DFT results

compound  theory  remark  Rh–H bond distance in the adsorbate [angstrom]
RhH(PF3)3 adsorbed on Al/Rh-terminated RhAl(110)  rev-vdW-DF2  some starts fell apart, so it may be short-lived  1.84